DFT results

compound; space group; functional; E_form [eV per atom]
W₃B₂C; Cmcm, No. 63; r2SCAN+D4; 0.1